Compound & Symmetry & System & Method & Remark & Distance from the Er atom to its nearest neighbour, P (charge +1) [Å] & Displacement of the Er atom from the lattice site (charge +1) [Å] \\
\hline
zinc-blende aluminum phosphide & F$\bar{4}$3m & Er$_{\mathrm{Al}}$ & r²SCAN & this charge state isn't settled & 2.62 & 0.48 \\